Simulation summary

Q: What does PBE+D3(BJ) give for In3GaTe2Se2 [P3m1] (-4.5% uniaxial strain along [1-100])?
A: The average lateral strain is 1.198 %.

Task: estimate the rVV10 result for Ge2InSbTe5 [P3m1, no. 156] (uniaxial strain ε = +1.5% along [1-100]).
Answer: average lateral strain -0.516 %

Task: estimate the PBE+D3(BJ) result for ReMo3S6Se2 [P-6m2, no. 187] (uniaxial strain ε = +1.5% along [1-100]).
Answer: average lateral strain -0.296 %

Task: estimate the rVV10 result for MoWSe2Te2 [P-6m2, no. 187] (uniaxial strain ε = +2.25% along [1-100]).
Answer: average lateral strain -0.468 %

Task: estimate the DFT (PBEsol) result for NiTeSe [P3m1, no. 156] (uniaxial strain ε = -1% along [0001]).
Answer: average lateral strain 0.210 %

Q: What does DFT (PBE) give for Rb3Cl2Br [P-6m2, no. 187] (uniaxial strain ε = +2.4% along [0001])?
A: The average lateral strain is -0.605 %.

Q: What does DFT (PBE) give for Ti5NbC3N3 [P3m1] (-1% uniaxial strain along [1-100])?
A: The average lateral strain is 0.223 %.

Task: estimate the DFT (PBE) result for V3Nb2ZrN6 [P3m1, no. 156] (uniaxial strain ε = +1% along [0001]).
Answer: average lateral strain -0.210 %

Task: estimate the PBE+D3(BJ) result for GeSSe [P3m1, no. 156] (uniaxial strain ε = -0.5% along [1-100]).
Answer: average lateral strain 0.198 %

Task: estimate the DFT (PBEsol) result for NbCrGe [P-62m] (+4.5% uniaxial strain along [0001]).
Answer: average lateral strain -1.491 %

Task: estimate the DFT (PBE) result for tetragonal Pt2Si (uniaxial strain ε = +1.5% along [001]).
Answer: average lateral strain -0.437 %

Q: What does PBE+D3(BJ) give for HfSSe [P3m1, no. 156] (uniaxial strain ε = +4.5% along [0001])?
A: The average lateral strain is -0.147 %.